| Compound | Symmetry | experimental value | Functional | Formation energy [eV atom⁻¹] |
|---|---|---|---|---|
| La$_3$ZnN | No. 221 | - | r²SCAN | -0.75 |
| Cu$_2$AlSe$_3$ | No. 9 | - | r²SCAN | -0.58 |
| CdIn4Sb4S | R3m | - | r2SCAN+rVV10 | -0.28 |
| digallium trisulfide | No. 166 | Ga2S3 (Cc): formation enthalpy -122.8 kcal/mol (298 K) | r2SCAN+D4 | -0.67 |
| Sr$_2$GaBr | No. 63 | - | r2SCAN+rVV10 | -1.10 |
| InGa$_{15}$Ge$_8$S$_8$ | No. 5 | - | r2SCANh | -0.39 |
| nickel(II) niobate | No. 136 | - | r²SCAN | -2.52 |
| spinel magnesium indium selenide | - | - | r2SCAN+rVV10 | -0.91 |
| LiGdCu$_2$As$_2$ | No. 164 | - | r²SCAN | -0.82 |
| Sc3MnC4 | Immm | - | r²SCAN | -0.55 |
| CaSc$_2$Au$_3$ | No. 123 | - | r²SCAN | -0.85 |
| ordered GeTe$_{0.8}$Se$_{0.2}$ | No. 139 | - | r2SCAN+rVV10 | -0.03 |